{"compound": "BaScP", "space_group": "P4/nmm, tetragonal", "system": "neutral antisite Sc on the Ba sublattice (Sc_Ba), 24 atoms/cell", "method": "r2SCAN", "avg. 1NN radial relaxation around the defect (+ outward, − inward) [Å]": -0.135, "greatest distance moved by any host atom [Å]": 0.159}
{"compound": "Ti2TaW3N6", "space_group": "Pmm2, orthorhombic", "system": "neutral N-site vacancy (V_N) (next to 2 Ti and 4 W), 24 atoms/cell", "method": "r2SCAN", "avg. 1NN radial relaxation around the defect (+ outward, − inward) [Å]": -0.008, "greatest distance moved by any host atom [Å]": 0.030}
{"compound": "GaBNP", "system": "neutral Ga-site vacancy (V_Ga) in a sheet, 32 atoms/cell", "method": "PBEsol", "remark": "doubtful: the result may have an error that comes from the set-up or the analysis", "avg. 1NN radial relaxation around the defect (+ outward, − inward) [Å]": 0.316}
{"compound": "Ru2NiCuAl2", "space_group": "P4mm, tetragonal", "system": "neutral Al-site vacancy (V_Al) (14-fold site), 24 atoms/cell", "method": "r2SCAN", "avg. 1NN radial relaxation around the defect (+ outward, − inward) [Å]": -0.062, "greatest distance moved by any host atom [Å]": 0.207}